Calculated properties

r2SCAN+rVV10 run on shorted capacitor of wurtzite Al0.67Sc0.33N (0001) on Pt(111) and under Zr-ended ZrN(111), 8 cation planes thick, ordered alloy with zigzag chains of the rarer cation, fcc Pt and rock-salt ZrN strained to fit the film, abrupt single-domain model, polarized toward the top interface, planes counted from the interface that the polarization points away from (remark: not checked against measurements) finished: N(EF) in cation plane 7 = 0.0016 per eV per cation, N(EF) in cation plane 8 = 0.0078 per eV per cation
r²SCAN run on ZrB2 (P6/mmm), K on Zr's site finished: partial charge on potassium from Bader analysis = 0.51 e, K site moment, m(K) = 0 μB, trace of the relaxation volume tensor = 6.9 Å³, nearest K–B separation = 2.60 angstrom, nearest K–Zr separation = 3.16 angstrom
r2SCAN on HSE06 geometries run on m-HfO2, Sn_Hf–Ba_Hf, charge -1, spin 1/2, about C1 symmetry, nucleus: O with 1 Sn at 1.99 Å, 1 O at 2.04 Å, 2 Hf at 2.08 to 2.85 Å and 1 Ba at 2.48 Å, 2.04 Å from the atom with the most spin (remark: in a test radical the isotropic part was over 25% off the all-electron value) finished: isotropic hyperfine interaction with the oxygen-17 nucleus = -89.0 MHz, ¹⁷O anisotropic HFCC A_aniso (A∥ = A_iso + 2A_aniso) = -70.3 MHz
rev-vdW-DF2 run on HI adsorbed on I-precovered (5.6 nm⁻²) Al-terminated RuAl(100), periodic surface cell of 1.07 square nanometres (remark: an adsorbed state may be short-lived) finished: d(I_ads–Al_surf), shortest = 2.94 angstrom, I–H bond length in the adsorbate = 1.67 angstrom
HSE06 run on N vacancy near the interface of pseudomorphic Al0.5Ga0.5N on GaN(0001), in Al0.5Ga0.5N, 1.5 Å from interface 2 (GaN (000-1), N face, against Al0.5Ga0.5N), 2 Al + 2 Ga first neighbours (remark: one site in one model; a metastable level; this method missed its lab check) finished: ε_vert(+3→+2) − E_VBM(GaN) = 1.56 eV, structural relaxation energy after vertical charging, q = +3 to q = +2 = 1.07 eV, ε_vert(+2→+3) − E_VBM(GaN) = -0.50 eV, structural relaxation energy after vertical charging, q = +2 to q = +3 = 0.98 eV, ΔQ = (Σ mi ΔR_i²)^½ between charge states +3 and +2 = 3.7 amu^½ Å
PBEsol run on zinc at the symmetric [-111] tilt boundary Σ7 (321) of fcc rhodium, solute coverage of 1.23 nm⁻² (remark: the same calculation in r2SCAN missed its lab check) finished: strongest-binding-site segregation energy, relative to the most stable site in bulk Rh (negative if bound) = -0.22 eV
r2SCAN + T-matrix and Boltzmann transport run on B3 AlSb, point defect Na_Al, charge state -2, free-carrier scattering neglected, defect concentration 1 × 10²⁰ cm⁻³ (remark: this method missed its lab check on dopants that give free carriers; the defect's scattering is probably a little low) finished: average phonon-defect relaxation rate 1/τ at 0.5 THz, force-constant change only = 0.32 ns⁻¹, average phonon-defect relaxation rate 1/τ at 1 THz, force-constant change only = 46 ns⁻¹, average phonon-defect relaxation rate 1/τ at 1.5 THz, force-constant change only = 79 ns⁻¹, average phonon-defect relaxation rate 1/τ at 2 THz, force-constant change only = 90 ns⁻¹, average phonon-defect relaxation rate 1/τ at 3 THz, force-constant change only = 68 ns⁻¹
HSE06 ΔSCF on r2SCAN+rVV10 geometries run on Ge(100)-(2×1), with one H on each dimer atom, F atom (bonded to Ge of the surface; 0.7 Å above the adsorbate-free surface's top heavy atom) of reacted ClF3 (split into ClF (on H) and 2 × F (on Ge)), coverage 0.78 per nm² (remark: not checked against measurements; other products may be lower) finished: F 1s binding energy shift with respect to the mean F bonded to Cl in the free ClF3 molecule (3 atoms) = -4.10 eV
rev-vdW-DF2 run on Ru(C2H5)Cp(CO)2 adsorbed on Ru(10-15) precovered with 1.8 (Cp) per nm², periodic surface cell of 1.69 square nanometres (remark: this method missed its lab check on clean surfaces; it binds differently on the clean surface) finished: E_ads − E_ads(clean surface), positive if weaker = 0.35 eV
transition-state theory with Eckart tunneling on r2SCAN-D4//ωB97X-D3(BJ) run on reaction of W(OH)3Cl3 with H2O to form W(OH)4Cl2 and HCl in the gas phase (remark: the same calculation in ωB97M-V missed its lab check on rates; a lower saddle may exist) finished: decadic logarithm of the reaction rate constant in cm³ per molecule per second at 100 °C in the high-pressure limit = -20.4, decadic logarithm of the reaction rate constant in cm³ per molecule per second at 200 °C in the high-pressure limit = -19.1, decadic logarithm of the reaction rate constant in cm³ per molecule per second at 300 °C in the high-pressure limit = -18.3, decadic logarithm of the reaction rate constant in cm³ per molecule per second at 400 °C in the high-pressure limit = -17.6
r2SCAN molecular dynamics run on bare NiSi(010), in the setting Pnma, whose b is the shortest axis, recoil ejection of Si from the surface, kick 25° from the outward normal at a random open azimuth to the Si atom, which has 4 Si-Ni and 1 Si-Si bonds to the surface and lies 0.01 Å below the highest atom, 1.13 nm² cell at 0 K (remark: not checked against measurements) finished: outward kinetic energy of escaped silicon (estimated, 9.137 eV recoil) = 0.42 eV, outward kinetic energy of escaped silicon (estimated, 9.856 eV recoil) = 1.11 eV
DD-PBE0 on HSE06 geometries run on bixbyite In2O3, Si_In–Mo_In, charge +2, spin 1, on the In site with 6 O at a mean 2.19 Å and the In site with 6 O at a mean 2.19 Å, about C1 symmetry finished: total net spin on indium atoms = 0.06 electrons, total net spin on molybdenum atoms = 1.60 electrons, total net spin on oxygen atoms = 0.34 electrons, total net spin on silicon atoms = 0.00 electrons
r2SCAN+rVV10 run on perovskite BaTiO3 supercell of 8 formula units with 1 Ti replaced by Ga and another 1 by Ta, most stable configuration found, fully relaxed, monoclinic Cm, pseudocubic a ≤ b ≤ c (remark: not checked against measurements; includes local shifts around the defects) finished: mean polar displacement Δ_Ti along a = 0.062 angstrom, mean Ti polar displacement ⟨ub⟩ = 0.062 angstrom, mean polar off-centring of titanium along the c axis = 0.122 angstrom
ωB97M-V/SMD//B3LYP-D4 run on INT1 for aqueous OH⁻/N(CH3)4⁺-mediated Si–Ge cleavage in Si(OH)3–GeH3 (SiGe cluster model), 3 further explicit waters, etchant at 1 mol/L, its parts already together, associative path; at this point: adduct finished: bond order (Wiberg) of the Si–Ge linkage to the departing fragment = 0.65, IAO charge on the central Si atom = 1.66 e, IAO-derived partial atomic charge on the Ge being displaced = -0.08 e
HSE06 run on α-quartz SiO2, Sn_Si–Ga_Si, charge 0, spin 1/2, about C1 symmetry, nucleus: Si with 4 O at 1.60 to 1.62 Å, 4.68 Å from the atom with the most spin (remark: the isotropic part lacks core polarization) finished: ²⁹Si A-tensor principal component of least magnitude = 0.42 MHz, intermediate-magnitude principal value of the ²⁹Si hyperfine tensor = 0.74 MHz, ²⁹Si A-tensor eigenvalue of greatest magnitude = 0.78 MHz
harmonic transition-state theory on rev-vdW-DF2 run on the reaction HfH(NH2)Cl* → HfH(NH2)* + Cl* on Hf/N-terminated HfN(100) (remark: this method missed its lab check on barriers) finished: log10(kf/s⁻¹) at 200 °C = 4.7, log10(kf/s⁻¹) at 300 °C = 6.1, log10(kf/s⁻¹) at 400 °C = 7.1, log10(k_rev/s⁻¹) at 300 °C, per site at unit coverages = 9.1
HISS run on O vacancy close to the Si(001)/Si2N2O interface, distance to interface 1 = 2.7 Å, in a-Si2N2O, Si coordination number 2 (remark: one site in one model; shallow levels aren't counted; the defect moves or rebonds away from this site) finished: thermodynamically stable charge state across the entire band gap of Si = 0.00 e
ωB97M-V//r2SCAN+rVV10 run on MgF2(110), ligand transfer F* + HBr → Br* + HF, which hands Br to a top Mg atom (originally bonded to 5 F), in-plane supercell area: 1.58 nm2 (remark: r2SCAN+rVV10 missed its lab check on barriers; no saddle was found; the ligand ends on another atom) finished: forward activation barrier starting from the adsorbed reactant = 1.06 eV
r²SCAN run on amorphous In-Ga-O with In:Ga = 1:5, Ga atom (bonded to 5 O; 2.59 Å from the defect) at interstitial H (charge -1; as a hydroxyl; nearest metals Ga at 2.5 Å, Ga at 2.5 Å, Ga at 2.6 Å, Ga at 2.6 Å and Ga at 3.0 Å) (remark: such values missed their lab check; a learned potential made the glass; metals trap two of the electrons, and in HSE06 such forms are almost never as stable as charge +1) finished: nuclear quadrupole coupling constant C_Q of ⁷¹Ga = -16.6 MHz, asymmetry parameter η of the electric field gradient tensor = 0.44
transition-state theory on r2SCAN+rVV10 run on single Nb adatom at an A step (with a square microfacet) of Cu(111) (remark: this method missed its lab check on barriers; the adatom is metastable, as it's lower once it enters or rearranges the surface; the prefactor is assumed, and may be tenfold off) finished: step-edge exchange rate per path for adatom descent at 25 °C = 1.2e+08 s⁻¹, step-edge exchange rate per path for adatom descent at 100 °C = 8e+08 s⁻¹, step-edge exchange rate per path for adatom descent at 250 °C = 7.1e+09 s⁻¹, step-edge exchange rate per path for adatom descent at 400 °C = 2.4e+10 s⁻¹
r²SCAN run on a-In–Ga–Zn–O with cation ratio In:Ga:Zn = 2:1:3, Zn atom (bonded to 4 O; 3.22 Å from the defect) at an O vacancy holding one H (charge -1; as H on metal; the missing O was bonded to 2 In and 2 Zn; nearest metals Zn at 1.5 Å, In at 1.7 Å, Zn at 2.1 Å, In at 2.5 Å and In at 3.5 Å) (remark: not checked against measurements; a learned potential made the glass; it may ionize in a larger cell; metals trap two of the electrons, and in HSE06 such forms are almost never as stable as charge +1; without the cell's charged background, about 0.2 eV higher per unit of positive charge; with the core hole its sign may differ) finished: initial-state Zn 1s core-level binding energy shift relative to the Zn average in the defect-free film = 0.04 eV, initial-state Zn 1s core-level binding energy shift relative to the same atom in the defect-free structure = -0.02 eV
HSE06 on r2SCAN geometries (VASP) run on SiC (#186), helium interstitial at the (0001)-plane quadruple Shockley fault (4SSF) with stacking sequence (4,4), 4H polytype, Zhdanov notation read towards the Si face, charge state 0 (remark: not checked against measurements) finished: segregation energy at the lowest site near the fault centre, negative if bound = -0.004 eV
HSE06 on r2SCAN geometries run on amorphous Ga-Zn-O with Ga:Zn = 1:1, O atom (bonded to 2 Ga and 1 Zn; 2.76 Å from the defect) at an O vacancy holding one H (charge -1; as H on metal; the missing O was bonded to 1 Ga and 3 Zn; nearest metals Zn at 1.7 Å, Ga at 1.7 Å, Zn at 1.8 Å, Zn at 2.1 Å and Zn at 3.7 Å) (remark: such values missed their lab check; a learned potential made the glass; it may ionize in a larger cell; metals trap two of the electrons) finished: ¹⁷O quadrupole coupling C_Q (eQV_zz/h) = 5.39 MHz
RPBE on r2SCAN geometries run on NiAl (Pm-3m), K on Al's site (remark: not checked against measurements) finished: K impurity formation energy, referenced to bulk K and bulk Al = 6.05 eV
PBE0-D3(BJ)/SMD//B3LYP-D4 with no outer waters run on aqueous conversion of [Fe(C8H4O4)(H2O)4]⁺ (octahedral, sextet, ligand bound by 2 carboxyl O) to [Fe(C8H5O4)(OH)(H2O)4]⁺ (octahedral, sextet, ligand bound by 1 carboxyl O, protonated at carboxyl O), balanced by liquid water; ligand, in any protonation state: phthalate (remark: not checked against measurements) finished: ΔG⦵ at 25 °C = 8.0 kJ/mol
r²SCAN run on dangling bond on a silicon atom with two Si and one O nearest neighbors, in the vicinity of the interface of the Si(001)/SiO2/HfO2 stack, 0.6 Å into the Si from interface 1, the upper (001) face of Si against SiO2, total charge 0, reaction: Si• + HCl → Si-Cl + H (remark: one path at one site in one model; not checked against measurements) finished: reaction energy from isolated reactants to isolated products = 0.61 eV
HSE06 run on rhombohedral LaAlO3, point defect Au_i (remark: the guest may have taken a host atom's site) finished: d_min(Au–Al), q = -1 = 2.32 angstrom
HSE06 on r2SCAN+rVV10 geometries run on planar-constrained hexagonal h-ZnO with 4.17% of the cations replaced by Li and 4.17% by Y, 0 GPa, Zn44Li2Y2O48 quasirandom supercell, single configuration (remark: this method missed its lab check) finished: calculated bandgap energy (counting any defect levels) = 2.7 eV
PBEsol on r2SCAN geometries run on TaN (#189), vacancy-mediated migration of aluminum, substituting for Ta, as a complex with a vacant Ta site (remark: not checked against measurements; activation energies built on it missed their lab check) finished: in-plane migration barrier, (001) plane = 3.82 eV, Em (3D), upper bound = 4.72 eV, maximum saddle-point energy of the dopant-moving jumps, with the lowest dopant–vacancy pair as zero = 0.65 eV
r2SCAN+rVV10//rev-vdW-DF2 run on reaction CH4* → CH3* + H* on Al-terminated γ-TiAl(110) precovered with 4.4 Al(CH3) per nm², periodic surface cell of 1.37 square nanometres (remark: not checked against measurements; the slab's lower magnetic state isn't used) finished: ΔE of reaction with adsorbates at infinite separation = 0.63 eV
binary-encounter-Bethe (BEB) theory on G0W0 levels//ωB97X-D3(BJ) run on gaseous AsO(OH)2, name: dihydroxooxoarsenic (remark: not checked against measurements) finished: electron kinetic energy at the ionisation cross-section peak (E_peak) = 88 eV
r2SCAN + harmonic transition-state theory run on IrSi (#62), Cl_i diffusion, direction of maximum diffusivity [010], in Cl2 at 1 bar, extrapolated from infinite dilution, compound phases not considered (remark: not checked against measurements; the small cell strains the interstitial, raising its energy; the small cell strains the saddle, raising its energy) finished: log10 permeability in atoms/(m·s) at 100 °C = -62.8, log10 permeability in atoms/(m·s) at 400 °C = -27.2, log10 permeability in atoms/(m·s) at 800 °C = -10.6